Calculated properties

the reaction Ru(CH3)Cp(CO)2* → Ru(CH3)(CO)2* + (Cp)* on Ru(0001) precovered with 10.1 H per nm² (periodic surface cell of 1.59 square nanometres) was studied in rev-vdW-DF2 (remark: this method missed its lab check on clean surfaces' barriers; the search may have missed a lower arrangement of the layer; DFT didn't follow the whole path), where its intrinsic activation energy of the surface step, from the adsorbed reactant equals 0.76 eV and its transition-state energy relative to the gas-phase reactant equals -1.74 eV.
bond scission in CoH(PF₃)₄* to give CoH(PF₃)₃* and PF₃* on Si-terminated CoSi₂(111) with a pre-existing Cl adlayer of 5.4 atoms per nm² (periodic surface cell of 1.49 square nanometres) was studied in optB88-vdW//rev-vdW-DF2 (remark: the same calculation in rev-vdW-DF2 missed its lab check on clean surfaces' barriers; the barrier may be too high, as the path starts above the reactants' lowest state; only an estimate, as no saddle converged), where its intrinsic activation energy of the surface step, from the adsorbed reactant equals 1.93 eV, its transition-state energy relative to the gas-phase reactant equals 0.91 eV and its ETS(covered) − ETS(clean), both relative to the gas phase equals 0.11 eV.
Within optB88-vdW//rev-vdW-DF2, the reaction Rh(acac)(cod)* → Rh(cyclo[CH2CH2CHCHCH2CHCHCH])(acac)* + H* on Rh(111) precovered with 15.9 Zn per nm² (1.57 nm² cell, acac: acetylacetonate, cod: 1,5-cyclooctadiene) (remark: the same calculation in rev-vdW-DF2 missed its lab check on clean surfaces' barriers) is found to have an intrinsic activation energy of the surface step, from the adsorbed reactant of 1.60 eV and a transition-state energy relative to the gas-phase reactant of 0.51 eV.
the reaction cyclo[CCCHCH(O)CH]* → CHCCCHCHO* on Ir(100) was studied in RPBE//rev-vdW-DF2, where its intrinsic activation energy of the surface step, from the adsorbed reactant equals 0.94 eV.
Within RPBE//rev-vdW-DF2, the surface reaction N(CH₃)₃* → CH₃N(CH₂)CH₃* + H* on aluminum-terminated D023-ZrAl₃(110) is found to have an intrinsic activation energy of the surface step, from the adsorbed reactant of 1.56 eV and a transition-state energy relative to the gas-phase reactant of 1.17 eV.
Within rev-vdW-DF2, the dissociation of Si₂H₆* into SiH₃SiH₂* and H* on the Si-terminated HfSi(210) surface (lattice parameters b < c < a) (remark: this method missed its lab check; an adsorbate has partly split) is found to have an intrinsic activation energy of the surface step, from the adsorbed reactant of 0.46 eV.
the reaction Al(N(CH3)2)Cl* → Al(N(CH3)2)* + Cl* on Al/Cu-terminated θ-CuAl2(101) was studied in r²SCAN+rVV10//rev-vdW-DF2 (remark: the same calculation in rev-vdW-DF2 missed its lab check), where its intrinsic activation energy of the surface step, from the adsorbed reactant equals 0.86 eV.
Within optB88-vdW//rev-vdW-DF2, the reaction CH3C(C)CH* → CH3CC* + CH* on Al/Ru-terminated RuAl(110) (remark: the same calculation in rev-vdW-DF2 missed its lab check) is found to have an intrinsic activation energy of the surface step, from the adsorbed reactant of 0.76 eV.
Within optB88-vdW//rev-vdW-DF2, the reaction CCC* → C2* + C* on Al/Cu-terminated η2-CuAl(001) (axes b < c < a) (remark: the same calculation in rev-vdW-DF2 missed its lab check) is found to have an intrinsic activation energy of the surface step, from the adsorbed reactant of 1.10 eV.
Within r²SCAN+rVV10//rev-vdW-DF2, decomposition of Mo(C₆H₆)₂* to Mo(C₆H₆)* + C₆H₆* on t-MoSi₂(112) with Si termination and a precoverage of 15.7 Si/nm² (periodic surface cell of 1.65 square nanometres) (remark: the same calculation in rev-vdW-DF2 missed its lab check on clean surfaces' barriers; the search may have missed a lower arrangement of the layer; the layer is metastable; the path may rise further; only an estimate, as no saddle converged) is found to have an intrinsic activation energy of the surface step, from the adsorbed reactant of 0.35 eV and a transition-state energy relative to the gas-phase reactant of -0.83 eV.
Within RPBE//rev-vdW-DF2, the surface step AlH(CH₃)₂(ads) → AlH(CH₃)(ads) + CH₃(ads) on Al/Ni-terminated NiAl(110) with a preadsorbed iPr-amd coverage of 1.2 nm⁻² (1.64 nm² cell, iPr-amd: N,N'-diisopropylacetamidinate) is found to have an intrinsic activation energy of the surface step, from the adsorbed reactant of 0.60 eV, an Ea of the reverse step, with the products adsorbed apart as the reference of 0.34 eV and a transition-state energy relative to the gas-phase reactant of -0.02 eV.
the reaction Ni(PF3)4* → Ni(PF3)3* + PF3* on Ni/Si-terminated NiSi(111) precovered with 1.9 PF3 per nm² (1.54 nm² cell) was studied in rev-vdW-DF2 (remark: this method missed its lab check on clean surfaces' barriers), where its intrinsic activation energy of the surface step, from the adsorbed reactant equals 1.05 eV and its transition-state energy relative to the gas-phase reactant equals 0.37 eV.
Within rev-vdW-DF2, the reaction Ti(CH3)2Cp2* → Ti(CH3)2(Cp)* + (Cp)* on Si-terminated C54-TiSi2(111) precovered with 5.5 I per nm² (periodic surface cell of 1.82 square nanometres) (remark: this method missed its lab check on clean surfaces' barriers; the surface itself rearranges; DFT didn't follow the whole path) is found to have an intrinsic activation energy of the surface step, from the adsorbed reactant of 1.47 eV.
the reaction Mo(PhMe)2* → Mo(cyclo[C(CH2)CHCHCHCHCH])(PhMe)* + H* on Mo(110) precovered with 9.1 NH per nm² (periodic surface cell of 1.75 square nanometres) was studied in RPBE//rev-vdW-DF2 (remark: the layer has a lower arrangement that the search missed; the barrier may be too high, as the path starts above the reactants' lowest state; the layer rearranges into a higher form than its reference, and a lower one may exist; the reactant is unbound in this method, so this means little), where its intrinsic activation energy of the surface step, from the adsorbed reactant equals 0.95 eV.
Within RPBE//rev-vdW-DF2, the reaction Al(CH3)3* → Al(CH3)2* + CH3* on Al/Sc-terminated Al3Sc(111) precovered with 2.5 (MeCp) per nm² (periodic surface cell of 2.03 square nanometres) (remark: the surface itself rearranges; the layer rearranges into a higher form than its reference, and a lower one may exist; may include a further rebuilding of the surface; the reactant is unbound in this method, so this means little) is found to have an intrinsic activation energy of the surface step, from the adsorbed reactant of 1.36 eV.
Within rev-vdW-DF2, the dissociation of SiH₃N(C(CH₃)(NCH(CH₃)₂))(CH(CH₃)₂)* into SiH₂N(C(CH₃)(NCH(CH₃)₂))(CH(CH₃)₂)* and H* on the Cu(111) surface (remark: this method missed its lab check; a lower, chelated state may have been missed) is found to have an intrinsic activation energy of the surface step, from the adsorbed reactant of 0.04 eV.
Within RPBE//rev-vdW-DF2, the dissociation of adsorbed CH₃CH₂OH into adsorbed CH₃CH₂O and H on Pt(111) (remark: the reactant is unbound in this method, so this means little) is found to have an intrinsic activation energy of the surface step, from the adsorbed reactant of 0.89 eV.
the reaction Al(CH₃CH(CH₂)CH₃)3* → Al(CH₃CH(CH₂)CH₃)2* + CH₃CH(CH₂)CH₃* on Al-terminated Ni₂Al₃(101̄1) was studied in rev-vdW-DF2 (remark: this method missed its lab check), where its intrinsic activation energy of the surface step, from the adsorbed reactant equals 0.03 eV and its transition-state energy relative to the gas-phase reactant equals -1.45 eV.